Simulation summary

formula  space group  case  theory  remark  EA [eV]
Sr4As2O  I4/mmm  (100) surface, 9.6 Å film  HSE06@PBE  -  1.95
tetragonal GeO2 (100)  -  17.7 Å film  LDA  -  6.80
InSbSeTe2  R3m  2D slab, 1 layer  HSE06  doubtful  4.18
Pb2OFCl (110)  Cmme  5.3 Å film  PBEsol  -  2.56